When AlB2-type TaB2 [P6/mmm] is calculated with LDA+SOC, the DOS within ~0.2 eV of E_F is 0.329 states/eV per atom and the average Fermi velocity is 8.626 10⁵ m/s.
When 2H-CuGaO2 [P63/mmc] (+2% uniaxial strain along [0001], other dimensions held) is calculated with MACE-MPA-0 (machine-learned potential), the ΔE vs. the undeformed cell is 5.414 meV atom⁻¹ and the longitudinal stress in uniaxial tension (+) or compression (−) is 7.401 GPa.